Calculated properties

Calculations on CH2CH* dissociation to CH2C* + H* at the (0001) surface of ruthenium with harmonic transition-state theory on r²SCAN+rVV10//rev-vdW-DF2 (remark: the same calculation in rev-vdW-DF2 missed its lab check on barriers) yield a log10 of the forward rate constant in s⁻¹ at 200 °C of 12.8, a log10 of the forward rate constant in s⁻¹ at 300 °C of 12.9, a log10 of the forward rate constant in s⁻¹ at 400 °C of 13.0 and a log10(k_rev/s⁻¹) at 300 °C, per site at unit coverages of 7.3. With harmonic transition-state theory on optB88-vdW//rev-vdW-DF2, we obtain for the CH2C + O → CHC + OH reaction with all species adsorbed on Mo(110) (remark: the same calculation in rev-vdW-DF2 missed its lab check on barriers; only an estimate, as no saddle converged) a log10 of the forward rate coefficient in s⁻¹ per surface site at 200 °C, for unit coverages of the reactants of 1.9, a log10 of the forward rate coefficient in s⁻¹ per surface site at 300 °C, for unit coverages of the reactants of 3.8, a log10 of the forward rate coefficient in s⁻¹ per surface site at 400 °C, for unit coverages of the reactants of 5.2 and a log10(k_rev/s⁻¹) at 300 °C, per site at unit coverages of 6.1.